## Cr2ZrTi2CO4 [Imm2, orthorhombic]
MS-PBEl results
remark: doubtful
density of states within about 0.2 eV of the Fermi level: 0.439 states/eV per atom
spin polarisation near the Fermi level: 2.08 %
largest spin moment on one atom: 2.950 μB

## LaErNi4Ga2 [P-6m2, hexagonal]
r2SCAN results
density of states within about 0.2 eV of the Fermi level: 0.827 states/eV per atom
spin polarisation near the Fermi level: -29.12 %
largest spin moment on one atom: 2.890 μB

## Ba2SrCu3As3 [R32, rhombohedral]
r2SCAN results
density of states within about 0.4 eV of the Fermi level: 0.221 states/eV per atom

## WMo3Se3Te5 [P3m1, trigonal]
LDA+SOC results
theoretical band gap: 0.15 eV

## HgZn6Te7 [R3m, rhombohedral]
r2SCAN results
mean electron effective mass: 0.09 electron masses

## Ta3Pd [Cmmm, orthorhombic], under 12 GPa
LDA results
density of states within about 0.2 eV of the Fermi level: 0.864 states/eV per atom
mean Fermi velocity: 4.405 10⁵ m/s

## WPtCu [I4mm, tetragonal]
r2SCAN results
formation energy: 0.09 eV per atom

## NbWS2Se2 [Pm]
r2SCAN+D3(BJ) results
formation energy: -0.94 eV per atom